First-principles data

When Pnma SnS(100) on I4/mmm Bi2O2Se(103), fit 2 is calculated with r2SCAN+rVV10 with HSE06 band edges, the valence band step from the substrate to the film is 1.03 eV and the conduction band step from the substrate to the film is 1.31 eV.

When XeF2(110) [I4/mmm] with a BeS(110) [F-43m] overlayer is calculated with r2SCAN+rVV10, the work of separation is 0.189 J m-2, the shortest nearest-neighbor distance across the interface is 3.34 Å and the dipole-induced potential shift at the interface is 0.150 eV.

We ran r2SCAN+rVV10 with HSE06 band edges on C2/m TaAs2(100) on Cmcm BaPdS2(110) (remark: this method failed a lab check: a barrier's change between two metals on one substrate) and found that its Schottky barrier height for electrons is 0.0350 eV and its Schottky barrier height for holes is 1.17 eV.

We ran r2SCAN+rVV10 on Ca3Ti2O7(110) [Cmc2_1] with an YSi2(10-11) [P6/mmm] overlayer (remark: this method failed a lab check: work of separation) and found that its work of separation is 0.975 J m-2.

When the Ta3N5(001) [Cmcm]/BaMoO4(101) [I4_1/a] heterojunction, lattice match 2 is calculated with r2SCAN+rVV10 with HSE06 band edges, the valence band step from the substrate to the film is 2.93 eV and the conduction band step from the substrate to the film is -0.361 eV.

When the AlGaAs2(110)/LaSi interface is calculated with r2SCAN meta-GGA, the interfacial energy γ is -0.612 J m-2.

When Ga2Hf5C3 [R-3m] is calculated with r2SCAN meta-GGA, the ΔH_f is -0.91 eV atom⁻¹.

We ran r2SCAN+rVV10 on CaO(100) [Fm-3m] with a BaSiF6(10-10) [R-3m] overlayer, lattice match 2 and found that its work of separation is 0.421 J m-2, its shortest nearest-neighbor distance across the interface is 2.54 Å and its dipole-induced potential shift at the interface is 0.769 eV.

We ran r2SCAN+rVV10 on I4/mmm Sr2TiO4(001) on I-42m Cu2WS4(001) and found that its work of separation is 0.327 J m-2, its shortest nearest-neighbor distance across the interface is 3.24 Å and its dipole-induced potential shift at the interface is -0.191 eV.

We ran HSE06 + spin-orbit coupling on In0.375Al0.625As/In0.375Ga0.625As on InP(001) and found that its conduction band step from the first layer to the second layer is -0.672 eV, its valence band step from the second layer to the first layer is -0.337 eV, its calculated band gap E_g of the first layer is 1.61 eV and its calculated band gap E_g of the second layer is 0.602 eV.

When the AlSb(110)/Na interface is calculated with r2SCAN with HSE06 band edges (remark: this method failed a lab check: a barrier's change between two contacts on one III–V crystal; this method failed a lab check: a barrier's change between two nitrides or other such compounds on Si or Ge), the Schottky barrier height for electrons is 0.660 eV and the Schottky barrier height for holes is 0.911 eV.

When Zr2TaC2 [C2/c] is calculated with r2SCAN meta-GGA, the shear modulus μ is 130 GPa and the Young's modulus is 318 GPa.